First-principles data

Mg₂Rh [P6̄2m] by HSEsol -> density of states within about 0.2 eV of the Fermi energy 0.267 states/eV per atom
MgAg₂TeSe₄ [Imma], Li substitutional on Mg, 1 of 4 replaced by r²SCAN -> substitution energy E_sub 0.94 eV
In₅GaP₄Sb₂ [P3m1], neutral In vacancy (site 5 of 5), vs. pure elements, 36 atoms/cell by r²SCAN -> ΔEf 1.83 eV
Fe₃Co₅Pt [Imm2] by EAM (force field) -> atomic volume 11.5 Å3/atom
BeZn₃Te₄ [P4̄3m], Sb substitutional on Te, 1 of 16 replaced by r²SCAN -> lattice parameter along the a axis 5.995 Å, average distance from the dopant site to its 4 nearest neighbors 2.540 Å, change in cell volume per atom -0.258 %
ScTa₂Ru(100) surface [Immm], 9.5-Å-thick slab by DFT-LDA -> density of states within about 0.2 eV of the Fermi energy 1.066 states/eV per atom
Sr₂Cu₆As₅(101) surface [I4/mmm], 12.4-Å-thick slab by r2SCAN+rVV10+SOC (remark: doubtful: it includes the strain energy of another functional's geometry) -> γ_surf 0.96 J/m2
Ba₆Sr₂Mg [Cm] by PET-MAD-S 1.6 (machine-learned potential) -> Voigt–Reuss–Hill shear modulus 5.22 GPa, Hill Young's modulus EH 13.19 GPa, maximum zone-centre phonon frequency ω_max of the modelled cell 116.9 cm^-1, mixing energy relative to Ba₈Mg and Sr₈Mg in the I4/mmm structure 2.199 meV atom⁻¹, VRH Poisson's ratio 0.263, aggregate compressional wave velocity VP 2.195 km s⁻¹
BaLa₃(110) surface [P4/mmm], 7.9-Å-thick slab by vdW-DF-cx -> density of states within about 0.2 eV of the Fermi energy 1.721 states/eV per atom
CuBS₂ [I4̄2d], Ga substitutional on B, 1 of 10 replaced by TM (remark: doubtful: it includes the strain energy of another functional's geometry) -> substitution energy E_sub -0.38 eV
Zr₂Ti₂Se₅S₃ [Cm] by rev-vdW-DF2 -> atomic volume 22.5 Å3/atom
orthorhombic WO₃ [Pbcn], Te substitutional on W, 1 of 8 replaced by HSE (remark: doubtful: two programs disagree under PBEsol) -> substitution energy E_sub 5.72 eV